First-principles data

LaYRu₂Si₂ in P4mm was studied in r²SCAN, where its CIE 1976 lightness equals 74, its CIELAB a* equals -2, its CIELAB yellow-blue coordinate b* equals 4 and its metric chroma C*ab equals 5.